According to LDA, polar o-ZrO$_2$ co-doped with cation-site V (6.25%) and anion-site N (3.12%) (stress-free, one quasi-random Zr30V2O62N2 cell, single domain, axis 1 the long one and 3 along the polarization as counted from fluorite) (remark: not checked against measurements) has a piezoelectric constant e31 of -2.82 C/m², a piezoelectric constant e32 of -2.72 C/m², a piezoelectric constant e15 of -0.60 C/m² and a piezoelectric constant e24 of 0.59 C/m².
According to PBEsol, scandium-doped wurtzite Zn$_{0.67}$Mg$_{0.33}$O (12.5% of the cation sites) with 6.25% compensating cation vacancies (stress-free, one quasi-random Zn23Mg16Sc6O48 cell, single domain) (remark: not checked against measurements) has a piezoelectric constant e31 of -0.44 C/m², a piezoelectric constant e15 of -0.32 C/m² and a piezoelectric constant e31,f of a clamped film of -2.48 C/m².